Calculated properties

r²SCAN+U predicts that LaMoO<sub>4</sub> in Cmcm has a first moment of the normalized lanthanum partial phonon density of states of 126 cm⁻¹, a first moment of the normalized molybdenum partial phonon density of states of 265 cm⁻¹ and a first moment of the normalized oxygen partial phonon density of states of 405 cm⁻¹.